1. Si<sub>3</sub>Ge (P-4m2) with a substitutional Sb concentration of 3.8×10²⁰/cm³ (1.04% of Si lattice sites), ordered alloy, periodic array of neutral dopants, site beside 2 Si and 2 Ge, at the undoped r2SCAN lattice, a competing form, moved to the site beside 4 Si, site symmetry -42m: r²SCAN (remark: not checked against measurements) energy relative to the preferred form with site symmetry mm2 0.09 eV, mean nearest-neighbour distance of antimony 2.563 angstrom, displacement Δr of Sb relative to the host lattice site 0.00 angstrom
2. gaseous O2CH, name: the neutral radical of the formato ligand: binary-encounter-Bethe (BEB) theory on G0W0 levels//ωB97X-D3(BJ) (remark: not checked against measurements) total electron impact ionisation cross-section at 200 eV 4.28 Å², total electron impact ionisation cross-section at 500 eV 2.70 Å², total electron impact ionisation cross-section at 1000 eV 1.69 Å²
3. MgZn7Se8 in F-43m, Sb on Mg's site, an ordered alloy: HSE06 (remark: the host's gap may be too narrow) charge-state transition level (2+/+) referenced to the VBM 0.58 eV, charge-state transition level (2+/+) under the CBM 1.92 eV, charge-state transition level (+/0) referenced to the VBM 2.02 eV, charge-state transition level (+/0) under the CBM 0.48 eV
4. gas-phase dissociative ionization e⁻ + ZrCp(NH2)2 → Zr(NH2)2⁺ + Cp + 2 e⁻: CCSD(T)//ωB97X-D3(BJ) (remark: not checked against measurements) 0 K thermochemical threshold energy 10.74 eV
5. amorphous In-Ga-O with In:Ga = 3:1, O atom (bonded to 3 In and 1 Ga; 3.00 Å from the defect) at interstitial H (charge -1; as a hydroxyl; nearest metals In at 2.6 Å, In at 2.6 Å, In at 2.7 Å, In at 2.7 Å and In at 3.1 Å): HSE06 on r2SCAN geometries (remark: such values missed their lab check; a learned potential made the glass; metals trap two of the electrons, and in HSE06 such forms are almost never as stable as charge +1; includes a lasting rearrangement of the glass) ¹⁷O quadrupolar coupling constant C_Q -2.76 MHz
6. N<sub>2</sub>H<sub>4</sub>* → NH<sub>2</sub>NH* + H* on Ru(0001) precovered with 1.3 cod nm⁻², 1.59 nm² cell, cod: 1,5-cyclooctadiene: harmonic transition-state theory on RPBE//rev-vdW-DF2 (remark: any barrier to entering the layer is left out) log₁₀ of the reaction probability per gas-surface collision at 300 °C, without blocking by the layer -6.6
7. neutral aqueous hydrolysis of Si(OH)<sub>2</sub>F–OSi(OH)<sub>3</sub> (a cluster mimicking SiO<sub>2</sub>) at the Si–O bond, no added explicit water, 1 mol L⁻¹ etchant, associative reaction path: r2SCAN-D4/SMD//B3LYP-D4 (remark: this method missed its lab check; the change with temperature is unreliable) log10 of the Eyring rate constant per bond (s⁻¹) in pure water at 80 °C -5.9, log10 of the Eyring rate constant per bond (s⁻¹) in pure water at 160 °C -3.4
8. Fe in place of Ti paired with a vacancy of O at the 180° domain wall on (100) in tetragonal BaTiO3, with a and b clamped to SrTiO3, charge +1, defect at (0.5, 0.5, 0.5) and (0.5, 0, 0.5) of the non-polar parent's cell, one defect per 65 Å² of wall, wall moving held flat: PBEsol on r2SCAN+rVV10 geometries (remark: not checked against measurements; sensitive to the k-mesh; uncorrected for its images' field, which can attract the wall) E<sub>a</sub> for the wall step through the defect, easier direction 0.209 eV, barrier to the wall stepping through the defect in the less favorable direction 0.209 eV, overall barrier to wall passage through the defect, lower-barrier direction 0.313 eV, overall energy barrier for the domain wall to pass the defect, harder direction 0.314 eV
9. Na-Y co-doped wurtzite ZnO with 16.7% Na and 16.7% Y on the cation sites, zero pressure, one Zn<sub>32</sub>Na<sub>8</sub>Y<sub>8</sub>O<sub>48</sub> SQS: LDA (remark: not checked against measurements; functionals disagree widely) k<sub>t</sub>^2 13.7 %
10. hydrogenated amorphous silicon-carbon alloy (a-SiC:H) with 42 at.% H (model composition Si<sub>40</sub>C<sub>44</sub>H<sub>60</sub>), reaction Si-C + CH3OH → Si-OCH3 + H-C of one molecule with one Si-C bond, for cleavage of one typical Si–C bond of length 1.89 Å, Si center bound to 4 C, departing C bound to 2 H and 2 Si, angles at C of 105°, 107° and 115° to the bond: transition-state theory on r2SCAN+rVV10 (remark: not checked against measurements; the glass is a bond-switching model; the highest of 2 saddles; rough, as the saddle's unstable mode wasn't resolved; a higher saddle may lie on the way; no tunnelling or back reaction) log10 of the pre-exponential factor in s⁻¹ at 900 °C, including the zero-point contribution 12.0
11. β-Si3N4(0001) with 6.0 OH and 6.0 NH per nm², etch step (*N)2(*NH)Si(OH) + H2O(g) + H2O(g) → (*N)2Si(OH)2···*NH2 + H2O(g) (H2O adding across the Si-N back bond (to *NH), with a second H2O as the proton's relay), 1.50 nm² cell: r2SCAN+rVV10 (remark: one edge is a state of the slab's back; the surface is metastable, as it has a lower form) E<sub>HOMO</sub> − E<sub>vac</sub> of the slab before reaction -6.62 eV, slab LUMO energy vs. vacuum before the reaction step -1.99 eV, E<sub>HOMO</sub> − E<sub>vac</sub> of the slab (after the step, any gaseous product desorbed) -6.14 eV
12. free-standing (101) slab of tetragonal (P42/nmc) ZrO<sub>2</sub> with 6 cation layers, both faces clean, 1 O vacancy and 1 substitutional Be (Zr site, mid-film) per 45 Å² cell, (hkl) in the 3.6 × 3.6 × 5.2 Å setting: one-shot HSE06 on r2SCAN+rVV10 orbitals and geometries (remark: not checked against measurements; the doped film is only metastable) solution energy per beryllium atom from wurtzite BeO, releasing monoclinic ZrO<sub>2</sub> 2.409 eV per Be